Computed values

CdTl₂GeS₄ (space group I4̄2m, No. 121); PET-MAD-S 1.6 (machine-learned potential); elastic constant C44: 6.85 GPa; ν_H: 0.331; longitudinal sound velocity v_l (polycrystalline): 2.780 km s⁻¹; isotropic aggregate V_S: 1.399 km s⁻¹; Debye temperature (elastic): 159.3 K
Zn₁₀YCa (space group Pmmm, No. 47), lithium-on-zinc substitution (Li_Zn) (site 2 of 5), sublattice concentration 1/20; DFT-LDA (remark: doubtful: it includes the strain energy of another functional's geometry); energy of substitution: 0.13 eV
V₂HfCaO₈ (space group I4̄m2, No. 119), (100) slab, t_film = 3.5 Å; DFT (PBEsol); ionization potential (IP): 7.14 eV
Ag₃AuPt₂ (space group P3̄m1, No. 164), (0001) slab, t_film = 21.2 Å; vdW-DF-cx (remark: doubtful); N(E) within ~0.2 eV of E_F: 0.341 states/eV per atom